## LaSeF in Pnma
r2SCAN+rVV10 results
electron mass (along a): 1.6 m_e
electron mass (along b): 2.1 m_e
electron mass (along c): 9.5 m_e

## LiNiSnO4 in Imma
r2SCAN+U results
electron mass (along a): 1.3 m_e
electron mass (along b): 3.6 m_e
electron mass (along c): 3.7 m_e

## Ca3As2P in P-62m
r2SCAN+rVV10 results
electron mass (in the ab plane): 2.8 m_e
electron mass (along c): 0.066 m_e

## C9H16B9CoP2 in P-1
r2SCAN+rVV10 results
electron mass (at 11° from a): 3.4 m_e
electron mass (at 16° from [01−1]): 4.1 m_e
electron mass (at 11° from [1−1−1]): 15 m_e

## NaH2As3O9 in P-1
DFT-r2SCAN results
electron mass (at 18° from a): 0.48 m_e
electron mass (at 9° from b): 0.55 m_e
electron mass (at 10° from the normal to the ab plane): 0.66 m_e

## Ni4Ta2O9 in P-3c1
r2SCAN+U results
electron mass (in the ab plane): 11 m_e
electron mass (along c): 15 m_e

## MnGaIO6 in P-31c
DFT-r2SCAN results
electron mass (in the ab plane): 0.42 m_e
electron mass (along c): 0.51 m_e

## Er2SiO4S in Cmce
DFT-r2SCAN results
electron mass (along a): 2.1 m_e
electron mass (along b): 2.1 m_e
electron mass (along c): 2.6 m_e

## Li3PtSc3O8 in R-3m
DFT-r2SCAN results
electron mass (in the ab plane): 0.78 m_e
electron mass (along c): 1.3 m_e

## sigma-Ni2P2O7 in P21/c
r2SCAN+U results
electron mass (at 5° from [101]): 7.5 m_e
electron mass (at 3° from [10−1]): 18 m_e

## La3ReO8 in Cmcm
DFT-r2SCAN results
electron mass (along a): 1.4 m_e
electron mass (along c): 3.6 m_e

## Mn3VI8 in R-3m
r2SCAN+U+rVV10 results
electron mass (in the ab plane): 0.97 m_e
electron mass (along c): 21 m_e

## C12H10Cl2HgN4O2 in P2/c
r2SCAN+rVV10 results
electron mass (along a): 0.96 m_e
electron mass (along b): 12 m_e
electron mass (normal to the ab plane): 22 m_e

## RbKHgO in Imm2
r2SCAN+rVV10 results
electron mass (along b): 0.40 m_e
electron mass (along a): 1.6 m_e
electron mass (along c): 30 m_e

## CsMgPO4 in Pnma
DFT-r2SCAN results
electron mass (along a): 0.45 m_e
electron mass (along c): 0.47 m_e
electron mass (along b): 0.48 m_e

## MgMn2(BO3)2 in R-3
r2SCAN+U results
electron mass (in the ab plane): 0.51 m_e
electron mass (along c): 0.53 m_e

## RaSi6ON8 in Imm2
DFT-r2SCAN results
electron mass (along a): 0.86 m_e
electron mass (along c): 0.88 m_e
electron mass (along b): 1.2 m_e

## Ba4Y3F17 in P1
DFT-r2SCAN results
electron mass (at 17° from c): 1.5 m_e
electron mass (at 22° from [11−1]): 1.7 m_e
electron mass (at 20° from the normal to the ac plane): 1.8 m_e

## Y2(SO4)3 in C2/c
DFT-r2SCAN results
electron mass (at 27° from the normal to the bc plane): 4.8 m_e
electron mass (at 27° from c): 5.6 m_e
electron mass (along b): 9.9 m_e

## K3Mn2SnBr9 in P-3m1
r2SCAN+U+rVV10 results
electron mass (in the ab plane): 0.35 m_e
electron mass (along c): 0.38 m_e

## CsCuNpSe3 in Cmcm
r2SCAN+rVV10 results
electron mass (along a): 2.1 m_e
electron mass (along c): 4.2 m_e
electron mass (along b): 47 m_e

## BaSn2O3 in Imma
DFT-r2SCAN results
electron mass (along a): 0.16 m_e
electron mass (along c): 0.43 m_e
electron mass (along b): 7.3 m_e

## SrCaMgAsP in Cmc21
r2SCAN+rVV10 results
electron mass (along a): 0.17 m_e
electron mass (along c): 0.80 m_e
electron mass (along b): 0.96 m_e

## TlUCl6 in C2/m
r2SCAN+U results
electron mass (at 14° from the normal to the ab plane): 6.0 m_e
electron mass (along b): 13 m_e

## W2MoS6 in P-6m2
r2SCAN+rVV10 results
electron mass (in the ab plane): 0.48 m_e
electron mass (along c): 33 m_e

## defect chalcopyrite CdAl2S4 in I-4
DFT-r2SCAN results
electron mass (in the ab plane): 0.27 m_e
electron mass (along c): 0.39 m_e

## CuFeAlO4 in P21
r2SCAN+U results
electron mass (along c): 2.7 m_e
electron mass (along b): 28 m_e
electron mass (along a): 36 m_e

## Fe2GeO5 in P-1
r2SCAN+U results
electron mass (along a): 1.2 m_e

## Ba3Cr2O6 in R-3c
r2SCAN+U results
electron mass (in the ab plane): 5.2 m_e
electron mass (along c): 2.1 m_e

## Tl2AgCuS2 in Ibam
r2SCAN+rVV10 results
electron mass (along a): 0.16 m_e
electron mass (along c): 0.21 m_e
electron mass (along b): 0.35 m_e

## CuZnO(AsO4) in Pnnm
DFT-r2SCAN results
electron mass (along a): 5.0 m_e
electron mass (along c): 5.9 m_e
electron mass (along b): 31 m_e

## Ca5Ge2As6 in Pbam
DFT-r2SCAN results
electron mass (along c): 0.12 m_e
electron mass (along a): 0.27 m_e
electron mass (along b): 0.35 m_e